formula	space group	method	mean atomic volume [Å³ per atom]
DyCoHg3	Pm-3m, no. 221	PBE	21.3
PbSi2N4	Pm, no. 6	GFN1-xTB (tight binding)	12.7